First-principles data

rev-vdW-DF2 predicts that RuO4 (space group C2/c) (at 4 GPa) has a volume of 12.9 Å³ per atom.
HSE06 gives a sheet of Sb2S3 a calculated smallest direct gap of 1.440 eV.